According to RPBE//r2SCAN+rVV10, the reaction NH3(g) + H* → NH2* + H2(g) (exchange with a surface group; the molecule's H atom bonds to the surface group's H atom, and the rest of the molecule stays on the surface) at a surface Al atom on otherwise clean AlN(10-10) (1.23 nm² cell) (remark: not checked against measurements) has an energy of adsorption before reaction, with negative values for bound states of -1.49 eV, a reaction energy ΔE, separated reactants → separated products of -0.53 eV, a product-complex energy relative to the separated reactants (products adsorbed, not yet desorbed) of -0.57 eV and an E_des of the gaseous product of 0.04 eV.

According to r2SCAN + T-matrix and Boltzmann transport, the point defect Al_{i} in 4H-carborundum (4H structure, charge state +3, defect density 1e20 cm^-3, orientationally averaged, electron-phonon scattering not included) (remark: this method missed its lab check on dopants that give free carriers; the defect's scattering is probably a little low) has a lattice thermal conductivity reduction at 300 K of 39 % and a defect contribution to the thermal resistivity at 300 K of 1.5 m K/kW.